Calculated properties

[LDA] monoclinic SnSSe in #11, two-dimensional (2D) nanosheet, 1L (remark: doubtful: it includes the strain energy of another functional's geometry): formation energy = -0.38 eV per atom